{"formula": "Tm2O2(CN2)", "sg": "P-3m1", "xc": "r2SCAN", "electronic contribution to the dielectric constant": 3.79, "ionic contribution to the dielectric constant": 6.96, "refr. index": 1.95, "optical anisotropy Δn": 0.294, "below-gap reflectance": 0.103, "αe [Å³ per formula unit]": 10.6}
{"formula": "InGaF6", "sg": "P-31c", "xc": "HSE06", "electronic contribution to the dielectric constant": 2.21, "refr. index": 1.49, "optical anisotropy Δn": 0.017, "below-gap reflectance": 0.038, "αe [Å³ per formula unit]": 6.90}
{"formula": "rhombohedral In3O3N", "sg": "R-3m", "xc": "r2SCAN", "electronic contribution to the dielectric constant": 5.25, "ionic contribution to the dielectric constant": 7.39, "refr. index": 2.29, "optical anisotropy Δn": 0.055, "below-gap reflectance": 0.154, "αe [Å³ per formula unit]": 13.4}
{"formula": "monoclinic Mg2BN2Br", "sg": "C2/c", "xc": "HSE06", "electronic contribution to the dielectric constant": 3.45, "refr. index": 1.86, "optical anisotropy Δn": 0.192, "below-gap reflectance": 0.090, "αe [Å³ per formula unit]": 9.95}
{"formula": "CaInMo2O8", "sg": "I-4", "xc": "r²SCAN+U and HSE06", "electronic contribution to the dielectric constant": 4.86, "ionic contribution to the dielectric constant": 12.5, "refr. index": 2.20, "optical anisotropy Δn": 0.137, "below-gap reflectance": 0.141, "αe [Å³ per formula unit]": 19.6}
{"formula": "rhombohedral CdZnTeSe", "sg": "R3m", "xc": "r²SCAN and r²SCAN+rVV10", "electronic contribution to the dielectric constant": 7.71, "ionic contribution to the dielectric constant": 3.67, "refr. index": 2.78, "optical anisotropy Δn": 0.025, "below-gap reflectance": 0.221, "αe [Å³ per formula unit]": 18.6}
{"formula": "triclinic ZnAuF5", "sg": "P-1", "xc": "HSE06", "electronic contribution to the dielectric constant": 2.59, "refr. index": 1.61, "optical anisotropy Δn": 0.226, "below-gap reflectance": 0.054, "αe [Å³ per formula unit]": 8.04}
{"formula": "Na3SbO4", "sg": "P2/c", "xc": "r2SCAN", "electronic contribution to the dielectric constant": 3.01, "ionic contribution to the dielectric constant": 7.02, "refr. index": 1.74, "optical anisotropy Δn": 0.128, "below-gap reflectance": 0.072, "αe [Å³ per formula unit]": 9.29}
{"formula": "monoclinic KH2PO2", "sg": "C2/c", "xc": "r2SCAN", "electronic contribution to the dielectric constant": 2.31, "ionic contribution to the dielectric constant": 2.13, "refr. index": 1.52, "optical anisotropy Δn": 0.022, "below-gap reflectance": 0.043, "αe [Å³ per formula unit]": 6.13}
{"formula": "Sr4MnF10", "sg": "I4/m", "xc": "HSE06", "electronic contribution to the dielectric constant": 2.17, "refr. index": 1.47, "optical anisotropy Δn": 0.001, "below-gap reflectance": 0.036, "αe [Å³ per formula unit]": 15.2}
{"formula": "Y3CuO6", "sg": "P-1", "xc": "r2SCAN", "electronic contribution to the dielectric constant": 5.21, "ionic contribution to the dielectric constant": 10.8, "refr. index": 2.28, "optical anisotropy Δn": 0.477, "below-gap reflectance": 0.153, "αe [Å³ per formula unit]": 17.9}
{"formula": "orthorhombic Sc3GaO6", "sg": "Cmc21", "xc": "HSE06", "electronic contribution to the dielectric constant": 4.06, "refr. index": 2.01, "optical anisotropy Δn": 0.048, "below-gap reflectance": 0.113, "αe [Å³ per formula unit]": 13.3}
{"formula": "rhombohedral NiTi(PO4)2", "sg": "R3", "xc": "r²SCAN+U and HSE06", "electronic contribution to the dielectric constant": 3.33, "ionic contribution to the dielectric constant": 6.96, "refr. index": 1.82, "optical anisotropy Δn": 0.012, "below-gap reflectance": 0.085, "αe [Å³ per formula unit]": 14.9}
{"formula": "WP2O7", "sg": "Pa-3", "xc": "HSE06", "electronic contribution to the dielectric constant": 2.98, "refr. index": 1.73, "optical anisotropy Δn": 0.000, "below-gap reflectance": 0.071, "αe [Å³ per formula unit]": 13.5}
{"formula": "hexagonal LaCuO2", "sg": "P63/mmc", "xc": "r2SCAN", "electronic contribution to the dielectric constant": 4.57, "ionic contribution to the dielectric constant": 7.63, "refr. index": 2.14, "optical anisotropy Δn": 0.134, "below-gap reflectance": 0.131, "αe [Å³ per formula unit]": 9.38}
{"formula": "monoclinic NaLaNiWO6", "sg": "P21/m", "xc": "HSE06", "electronic contribution to the dielectric constant": 4.37, "refr. index": 2.09, "optical anisotropy Δn": 0.073, "below-gap reflectance": 0.125, "αe [Å³ per formula unit]": 15.1}